Computed values

With CAM-B3LYP, we obtain for Sn2TiS2Se4 [P-3m1, trigonal] (+3% biaxial strain in the (0001) plane, other dimensions held) a calculated minimum direct band gap of 3.558 eV.

Calculations on AlBN2 [P-4m2] (at 2.5 GPa) with B1WC yield a calculated minimum direct band gap of 4.297 eV.

With PBEsol+D3(BJ), we obtain for Al2PAs [Pmc21] a calculated minimum direct band gap of 1.702 eV.

Calculations on ZnGa4P4S [R3m] with HSE yield a calculated minimum direct band gap of 2.377 eV.

Calculations on CaO (-1.5% uniaxial strain along [110]) with DD-RSH-CAM yield a calculated minimum direct band gap of 7.374 eV. As measured, unstrained CaO (NaCl type, Fm-3m) has a smallest direct gap of 6.88 eV (single crystal, 2 K, direct gap at X point).

With HSE, we obtain for Ra2SrCaBr8 [C2/m, monoclinic] (+2% uniaxial strain along [010]) a calculated minimum direct band gap of 5.301 eV, a strain-induced change in total energy of 0.567 meV/atom and a uniaxial stress (+ tensile, − compressive) of 0.262 GPa.

With mBEEF, we obtain for Zn2Ga2O5 [R3m, rhombohedral] (+3% biaxial strain in the (10-10) plane) a calculated minimum direct band gap of 1.587 eV.

With HSE06+D3(BJ), we obtain for Sb4O2S2TeSe [Cm, monoclinic] (+2% uniaxial strain along [010], other dimensions held) a calculated minimum direct band gap of 1.419 eV.

Calculations on GaAlN2 [R3m, rhombohedral] (at 2 GPa) with DD-r2SCANH yield a calculated minimum direct band gap of 4.708 eV.

With LDA, we obtain for HfTiS2Se2 [P3m1, trigonal] (remark: doubtful: the gap is so narrow that the bands may be crossed or inverted) a calculated minimum direct band gap of 0.146 eV.

With revM11, we obtain for ZrS3 [P21/m] a calculated minimum direct band gap of 7.066 eV. In experiments on it, the smallest direct gap is 2.57 eV (ZrSe3 type, single crystal, E perpendicular to b, optical absorption).

Calculations on Ga5BP6 [Pmm2] with HISS+SOC yield a calculated minimum direct band gap of 2.032 eV.

Calculations on GaAl3As4 [P-43m, cubic] with SCAN+rVV10 yield a calculated minimum direct band gap of 1.579 eV. Experiment gives Ga0.25Al0.75As (alloy, F-43m) a smallest direct gap of 2.42 eV (300 K, Schottky barrier photoresponse).

Calculations on AgInI4 [I-4, tetragonal] with PBEsol+D3 yield a calculated minimum direct band gap of 1.488 eV.

Calculations on Pb5STe4 [R3m, rhombohedral] with r2SCAN0 yield a calculated minimum direct band gap of 2.325 eV.

With OFR2, we obtain for MgCd2HgS4 [Pm] a calculated minimum direct band gap of 1.187 eV.